DFT results

B3LYP-D4/C-PCM with no outer waters run on [SiO(C2H3NO2)(OH)2]²⁻ dissolved in water, tetrahedral, singlet, ligand bound by 1 O on N; ligand, in any protonation state: acetohydroxamate finished: bond length from Si to the ligand's O on N = 1.688 Å, d(Si–O_oxo) = 1.571 angstrom, smallest Si–O bond length to a hydroxido ligand = 1.664 angstrom, largest Si–O(hydroxido) bond distance = 1.677 angstrom